Task: estimate the HSE06 hybrid DFT result for orthorhombic Cd₂GeSe₄ (space group Aem2, no. 39).
Answer: theoretical band gap 0.55 eV

Task: estimate the vdW-DF2 result for monoclinic PS₂ (space group C2/m, no. 12).
Answer: theoretical band gap 0.95 eV